Calculated properties

Task: estimate the r²SCAN result for Ca2BiScO6 in #14 (partner: Ag(111)).
Answer: work of adhesion to Ag(111) by r2SCAN 0.22 J/m² and wetting ratio with Ag(111) by r2SCAN 0.12